First-principles data

According to HSE06, missing oxygen atom in amorphous In-Ga oxide with an In-to-Ga atomic ratio of 1:5 (model 7 (180 atoms/cell)) (remark: a learned potential made the glass; not checked against measurements) has a long-range migration enthalpy Em from the ground-state site, q = +2 of 1.31 eV.

According to HSE06 on r2SCAN geometries, an O atom (bonded to 4 In; 3.70 Å from the defect) at an O vacancy (charge +2; the missing O was bonded to 3 In and 1 Ga; nearest metals In at 2.0 Å, In at 2.4 Å, In at 2.7 Å, Ga at 2.9 Å and In at 3.2 Å) in amorphous 4:2:3 indium-gallium-zinc oxide (remark: such values missed their lab check; a learned potential made the glass) has a C_Q(¹⁷O) of -2.09 MHz.

According to r2SCAN, an O atom (neighbours In at 2.05 Å (which has 5 O), In at 2.09 Å (6 O), In at 2.16 Å (6 O); 2.6 Å from the defect) at interstitial H (charge -1; as H on metal; nearest metals In at 1.7 Å, Ga at 2.4 Å, In at 2.6 Å, In at 3.1 Å and In at 3.2 Å) in InGaZnO₄ (amorphous) (remark: not checked against measurements; a learned potential made the glass; usually not the lowest form at this charge; without the cell's charged background, about 0.2 eV higher per unit of positive charge; with the core hole its sign may differ) has an initial-state contribution to the O 1s binding energy shift from the average over O atoms in the defect-free film of -0.52 eV and an initial-state ΔBE(O 1s) vs. the same atom without the defect of -0.94 eV.

According to PBE0-D3(BJ)//ωB97X-D3(BJ), the gas-phase dissociative electron attachment e⁻ + AlBr3(SMe2) → AlBr2(SMe2)⁻ + Br (remark: not checked against measurements) has a thermochemical threshold at 0 K of 2.72 eV.

At the harmonic transition-state theory on rev-vdW-DF2 level, the dissociation of adsorbed CCHCHCHC into adsorbed CCHCHCC and H on Mo(110) (remark: this method missed its lab check on barriers) shows a log10 kf(200 °C) in s⁻¹ of 7.7, a log10 kf(300 °C) in s⁻¹ of 8.6, a log10 kf(400 °C) in s⁻¹ of 9.3 and a base-10 logarithm of the per-site reverse rate constant in s⁻¹ at 300 °C and unit coverages of 4.2.

At the r2SCAN on r2SCAN+rVV10 geometries level, an As atom (bonded to 4 W of the surface) of reacted AsH3 (split into As (on W) and 3 × H (on W)) on bare (110)-oriented tungsten surface (surface coverage 0.88 nm⁻²) (remark: other products may be lower) shows a Bader effective charge of arsenic in the ground state of -0.60 e, an As Bader charge (core-hole state, incl. hole charge) of -0.73 e and a Bader electrons gained by the adsorbate upon core-hole creation (overestimates the charge transfer) of 1.13.

At the PBEsol level, wurtzite-type AlN with charge-balanced vacancy concentrations of 2.08% on the cation sublattice and 2.08% on the N sublattice (fully relaxed Al₄₇N₄₇ supercell, single-domain) shows a piezoelectric coefficient e33 of 1.62 C/m2, a piezoelectric coefficient e31 of -0.64 C/m2, a piezoelectric coefficient e15 of -0.32 C/m2 and an e31,f of -1.16 C/m2.

According to r2SCAN+rVV10, a cluster of 5 Pt atoms on TiN(111) where the next N layer is replaced in full by O (lowest total energy among the structures sampled, no cluster-surface reaction) (remark: this method missed its lab check; rests on an intact structure that is metastable against reacting with the surface; an idealized termination) has an Eb/n relative to isolated adatoms (positive = attractive) of 1.94 eV, an energy per metal atom referenced to the bulk phase of the metal of 2.38 eV, an Eb/n relative to isolated gas-phase atoms (positive = bound) of 3.73 eV and a dissociation energy into adsorbed 3-atom and 2-atom clusters of 3.30 eV.